DFT results

Compound; Case; Method; Remark; Vertical level above valence band of amorphous InGaZnO4 (charge -1 to -2) [eV]; Relaxation energy after the vertical transition (charge -1 to -2) [eV]; Mass-weighted displacement ΔQ between the charge states (-1/-2) [amu^½ Å]
interstitial O near the interface of a-SiO2 on a-InGaZnO4 (interface model 2); 4.0 Å from interface 2 in the amorphous InGaZnO4 layer, with 2 In and 1 Zn nearest neighbors at charge +1 versus 2 In and 1 Zn at charge -2; hybrid DFT (HSE06); "one site in one model; a metastable level; the defect moves or rebonds away from this site; not converged with the cell's size; its depth differs with its charge; this method missed its lab check; includes rebonding"; 3.47; 2.00; 14.4